Simulation summary

Task: estimate the RPBE on r2SCAN geometries result for iron impurity atoms dissolved in Os-Al compound OsAl [Pm-3m, #221] (rich limits from the elemental reference phases or the onset of spontaneous vacancy formation, neglecting secondary compound phases) (remark: the same calculation in r2SCAN missed its lab check; this route is in doubt).
Answer: equilibrium activation energy of diffusion by Os vacancies, from its most stable site (Os-rich) 3.95 eV and equilibrium activation energy of diffusion by Os vacancies, from its most stable site (Al-rich) 3.11 eV